W impurity at the Σ9 (221)[11̄0] symmetric tilt grain boundary in face-centered cubic Ir, on the most open Ir site of the GB, 1 solute/0.89 nm²
functional: DFT (r2SCAN)
remark: this method missed its lab check
E_seg vs. substitutional solute in bulk Ir (E_seg < 0: segregation favored): 0.18 eV